Simulation summary

DFT-HSE06 gives neutral antisite tin on the zinc sublattice (6-fold site) in Ge1 O8 Sn1 Zn4 in #12 (supercell of 28 atoms) a computed widest gap near the Fermi level of 1.358 eV and a computed gap between filled and empty levels of 1.182 eV. DFT-r2SCAN gives Al1 Ga3 In2 P6 in #6 a computed widest gap near the Fermi level of 1.609 eV and a computed gap between filled and empty levels of 1.609 eV. DFT-HSE06 gives tantalum on the zirconium site in Ge1 O5 Sr1 Zr1 in #15 (1 out of 4) a computed widest gap near the Fermi level of 5.191 eV and a computed gap between filled and empty levels of 0.000 eV. DSH predicts that Hg1 Te3 Zn2 in #8 has a computed widest gap near the Fermi level of 1.615 eV and a computed gap between filled and empty levels of 1.615 eV.